crystal, space group, functional, result
cubic Ba2HfWO6, Fm-3m, r²SCAN, crystal density 8.73 g/cm³; formation energy with respect to competing phases 98 meV/atom; E_coh 6.64 eV/atom; DOS at EF 0.27 per eV per atom
BaSrTiGeO6, R3m, r²SCAN, theoretical E_gap 2.6 eV
SrInC6Se2, P3, r²SCAN+rVV10, crystal density 3.96 g/cm³; formation energy with respect to competing phases 54 meV/atom; E_coh 6.18 eV/atom; DOS at EF 0.01 per eV per atom
CuCrF6, P-1, HSE, maximum local magnetic moment 1.62 μ_B; magnetic polarization J 0.34 T